We ran transition-state theory on rev-vdW-DF2//r2SCAN+rVV10 (no better than guessing on published processes) on the initial uptake of (tert-butyl)phosphine with no inhibitor on bare Si(100), with buckled dimers (p(2×2)) versus amorphous Si2N2O with 1.7 NH2, 3.4 OH and 3.4 NH per nm² (precursor at 10 Pa) (remark: this method missed its lab check on sticking probabilities; first steps on ideal surfaces, not a film's selectivity; one patch of a glass that a learned potential made; the limits are for a further step that takes 1 s or no time; the slab has a lower form; this approach missed its lab check on selectivity; uptake on bare Si may be too low) and found that its decadic logarithm of the rate of uptake on adsorbate-free Si normalised to that on Si2N2O (lower bound, 400 °C) is 13.1, its decadic logarithm of the rate of uptake on adsorbate-free Si normalised to that on Si2N2O (lower bound, 500 °C) is 10.2, its decadic logarithm of the rate of uptake on adsorbate-free Si normalised to that on Si2N2O (lower bound, 600 °C) is 9.1, its upper bound on log10 of the ratio of the uptake rate on bare Si to that on Si2N2O at 400 °C is 16.4, its upper bound on log10 of the ratio of the uptake rate on bare Si to that on Si2N2O at 500 °C is 16.1 and its upper bound on log10 of the ratio of the uptake rate on bare Si to that on Si2N2O at 600 °C is 14.7.